First-principles data

compound & case & functional & remark & C_Q(¹⁷O) [MHz] \\
\hline
InGaZnO$_4$ (amorphous) & O atom (bonded to 3 Ga; 3.28 Å from the defect) at interstitial H (charge -1; as a hydroxyl; nearest metals In at 2.6 Å, Zn at 2.6 Å, Ga at 2.7 Å, Ga at 2.8 Å and In at 3.0 Å) & LAK on r²SCAN geometries & such values missed their lab check; a learned potential made the glass; metals trap two of the electrons, and in HSE06 such forms are almost never as stable as charge +1; includes a lasting rearrangement of the glass & 3.98 \\